Simulation summary

When CaY2Ge4O12 (Cmme, #67) is calculated with DFT (r2SCAN), the hole effective mass along the c axis is 1.6 m₀, the effective mass of holes in the b direction is 5.1 m₀ and the mh* along a is 29 m₀.

We ran hybrid DFT (HSE06) on Ba2(O2)F2 (C2/m, #12) and found that its calculated Eg is 4.89 eV.